compound & symmetry & case & functional & DOS near E$_{F}$ (about ±0.2 eV) [states/eV per atom] & spin polarisation in the vicinity of the Fermi level [%] & maximum atom-resolved spin moment [Bohr magnetons] \\
\hline
BaIr & R-3m & (11-20) surface, 6.5 Å film & HSEsol & 0.375 & 49.06 & 0.304 \\